DFT results

Al4P3As [R3m], Te substituting for P (site 4 of 6), 16.7% Te; GGA-PBEsol; unit-cell parameter a 3.922 Å; lattice parameter c 79.11 Å; doped-site bond distance d_avg, averaged over the 4 nearest neighbours 2.692 Å; per-atom volume change ΔV/V_0 4.270 %
C14 Laves phase TiFe2(10-10) slab [P63/mmc, no. 194], film thickness 11.9 Å; DFT-LDA; E_surf 3.2 J m⁻²